Simulation summary

## ordered Hf0.75Zr0.25S2, two-dimensional crystal
PBE results
electron affinity: 5.19 eV

## InTe (P63/mmc), sheet, 2 layers
LDA results
electron affinity: 4.30 eV

## rhombohedral tungsten disulphide, two-dimensional crystal, 4 ML
LDA results
remark: doubtful
electron affinity: 4.15 eV

## SnSb2Te4 (R-3m, No. 166), two-dimensional crystal, 2 ML
LDA results
electron affinity: 4.58 eV

## SnSi2Ge3(11-20) surface (P3m1, No. 156), film thickness: 8.2 Å, termination: H
LDA results
electron affinity: 3.58 eV

## copper indium aluminum oxide (Cu2InAlO4) (P-3m1, No. 164), (10-10) slab, t_film = 10.6 Å
PBEsol results
electron affinity: 4.50 eV

## lithium carbide (LiC) (Immm, No. 71), (100) slab, t_film = 5.4 Å
LDA results
electron affinity: 2.88 eV

## Na3As-type lithium phosphide(11-20) surface, t_film = 10.6 Å
rev-vdW-DF2 results
electron affinity: 3.38 eV

## ZrGe2SiO8 (Cmmm), (100) surface, 9.3 Å film
HSE06@PBE results
electron affinity: 5.39 eV

## ordered InSe0.5S0.5 (P-3m1, No. 164), two-dimensional crystal, 3 ML
PBEsol+D3 results
remark: doubtful
electron affinity: 4.78 eV

## ordered W0.5Mo0.5Se2 (Pmma, No. 51), two-dimensional crystal, 3 ML
PBE results
electron affinity: 3.93 eV

## Ga4AlPAs4 (Cm), (010) surface, 7.9 Å film
HSE06@PBE results
electron affinity: 3.81 eV

## ordered AlP0.2As0.8(11-20) surface (R3m, No. 160), t_film = 6.0 Å
PBE results
electron affinity: 5.04 eV

## 3R-MoS2 (R3m), sheet, 3 layers
HSE06@PBE results
remark: doubtful
electron affinity: 3.84 eV
measured: MoS2 (P63/mmc): electron affinity = 4 eV

## platinum diselenide (PtSe2), two-dimensional crystal
PBEsol results
electron affinity: 4.32 eV

## Mg3O2Se(11-20) surface (P-3m1, No. 164), t_film = 6.6 Å
PBE results
electron affinity: 3.72 eV

## Bi2Sb2SeTe2S3, two-dimensional crystal
revPBE+D3(BJ) results
electron affinity: 4.82 eV

## ordered In0.5Ga0.5Se (Cm, No. 8), two-dimensional crystal, 1 ML
HSE06@PBE results
electron affinity: 3.88 eV

## Bi2Sb2Se3Te3 (C2/m, No. 12), two-dimensional crystal, 1 ML
PBEsol+D3 results
electron affinity: 4.58 eV

## monoclinic hafnia(001) surface (P21/c, No. 14), t_film = 10.3 Å
r2SCAN+rVV10 results
electron affinity: 3.21 eV
measured: HfO2 (phase not stated): electron affinity = 2.5 eV

## Bi3SbTe6 (Pm, No. 6), two-dimensional crystal, 1 ML
HSE06@PBE results
electron affinity: 4.10 eV

## ordered Cd0.5Hg0.5Se(110) surface (Pmn21, No. 31), t_film = 11.4 Å
HSE06 results
electron affinity: 4.54 eV

## antimony(III) telluride (Sb2Te3) (R-3m, No. 166), two-dimensional crystal, 1 ML
PBE+D3(BJ) results
electron affinity: 4.14 eV

## silver indium telluride (AgInTe2) (I-42d, No. 122), (110) slab, t_film = 9.1 Å
revTPSS results
electron affinity: 4.00 eV